The (101) surface plane of Ta5SiSb2 (I4/mcm) was studied in r2SCAN+rVV10, where its work function Φ equals 4.3 eV.
Within HSE06, Ti2Po3O10 (P-1) is found to have a magnetic moment per atom of 0.0 μ_B/atom.
The (0001) surface plane of NiFe2PdO6 (R3) was studied in r2SCAN+U, where its surface energy σ equals 1.2 J/m2.
Within r2SCAN, Ca5Sm2Rh (R-3m) is found to have a cell volume per atom of 39 Å³/atom.
SrPb3Se4 (Pm-3m) was studied in HSE06, where its calculated bandgap equals 0.8 eV.
Within r2SCAN, harmonic, TiCo4Be3 (P4/mmm) (element: Co) is found to have a minimum optical phonon frequency at q = 0 (r2SCAN, imaginary given as negative) of 189 cm^-1, a highest Γ-point phonon frequency without LO-TO splitting (r2SCAN) of 560 cm^-1, a lowest r2SCAN phonon frequency at zone-boundary points q = G/2 (negative if imaginary) of 127 cm^-1, a largest imaginary phonon frequency (r2SCAN, given as negative, 0 if none) of 0 cm^-1, a maximum phonon frequency (r2SCAN) of 560 cm^-1 and a r2SCAN phonon frequency averaged over all modes of 328 cm^-1.
LaNb3O6 (P6322) was studied in r2SCANh, where its cell volume per atom equals 14 Å³/atom.
Within r2SCAN, for the best-conducting or the mean polarisation, Co3NiSi8 (Pm-3m) (remark: above a zero of ε1 at 1.75 eV that is too damped to count) is found to have a lowest plasmon energy for the electric field along the most conductive direction or averaged over directions of 21.12 eV.
The (116) surface of GeSi3 (I-42d) was studied in r2SCAN (remark: may be polar), where its surface energy σ equals 1.5 J/m2.
LiMgH3 (Pnma) was studied in HSE06, where its calculated lowest direct bandgap equals 4.88 eV, its calculated density equals 1.23 g/cc and its energy above the lowest-energy combination of other phases equals 28 meV atom⁻¹.
TlBiS4 (P4/nbm) (temperature: 900, bands: hse06, carriers: electrons, doping: 19) was studied in r2SCAN's bands fitted to HSE06's (with spin-orbit coupling), where its bandgap of the input band structure (HSE06 with SOC) equals 0.34 eV.
Li2Ti3O6 (I41/amd) was studied in r2SCAN, where its ΔHf equals -3.0 eV atom⁻¹.
The (121) surface plane of ordered Hf0.5Ti0.5O2 (Pca21) was studied in r2SCAN, where its surface energy σ equals 1.2 J/m2.
Within r2SCAN, the (100) surface plane of RbZn2Sb2 (Pnma) is found to have a work function Φ of 2.7 eV.
Sc5TiB8O2 (P2/m) was studied in r2SCAN, where its modulus of rigidity equals 189 GPa and its E equals 434 GPa.
RhBO3 (Cmcm) was studied in a fit to the RPA's screening (on r2SCAN's bands), where its range-separation parameter equals 1.46 Å⁻¹.
Within AMSET without the carriers' screening of phonons (r2SCAN's bands fitted to HSE06's, with spin-orbit coupling), Zn3TeS2 (Cc) is found to have a polar optical phonon (POP) fraction of intrinsic hole scattering at 900 K of 93 %, an AMSET p-type PF_best/PF_worst at 900 K and the optimal doping for the best axis of 3.3, a maximum p-type power factor along the best axis at 900 K from AMSET of 12.1 μW/(cm K²), an AMSET-predicted p-type electrical conductivity at a carrier density of 10¹⁹ cm⁻³ and T = 900 K of 7 S/cm and a μh (p = 10¹⁹ cm⁻³, 900 K, AMSET) of 5 cm2/V·s.
CaPt3S4 (Pm-3n) was studied in r2SCAN, where its calculated density equals 8.55 g/cc, its energy above the lowest-energy combination of other phases equals 67 meV atom⁻¹ and its N(EF) equals 0.04 per eV per atom.
Na2SnGeS3 (Cm) was studied in r2SCAN, where its calculated density equals 3.29 g/cc, its energy above the lowest-energy combination of other phases equals 59 meV atom⁻¹ and its cohesive energy Ec equals 3.42 eV atom⁻¹.
Within r2SCAN+rVV10, RbZnP (P63/mmc) is found to have a calculated bandgap of 1.1 eV.
FeMoO3 (C2/m) was studied in r2SCAN+U, where its calculated bandgap equals 1.0 eV.
Within r2SCAN+U, Cu2GaRhO4 (P-3m1) (temperature: 300) is found to have a r²SCAN+U Boltzmann transport lattice thermal conductivity κ_lat along [001] at room temperature of 42.00 W/(m K).
ordered Mg0.5Cd0.5Sb2 (F222) (temperature: 900, bands: hse06, carriers: electrons, doping: 19) was studied in perturbation theory (r2SCAN), where its ε_inf specified in the AMSET settings equals 15.6.
Ga2Te5 (I4/m) (temperature: 300) was studied in r2SCAN+rVV10, where its lattice contribution to the thermal conductivity at room temperature, maximized over direction (Boltzmann equation, r2SCAN functional) equals 4.24 W/(m K), its Tr(κL)/3 of the isotopically pure material at room temperature (BTE, r2SCAN functional) equals 3.17 W/(m K), its Γ_4ph/Γ_total of heat-carrying phonons at room temperature (r2SCAN, BTE) equals 7.4 %, its phonon mean free path at which the normalized cumulative κL reaches 0.5 (BTE with r2SCAN, T = 300 K) equals 55.4 nm, its r2SCAN-BTE κl ∥ a at room temperature equals 2.55 W/(m K) and its b-axis κl at room temperature obtained by solving the BTE with the r²SCAN functional equals 2.55 W/(m K).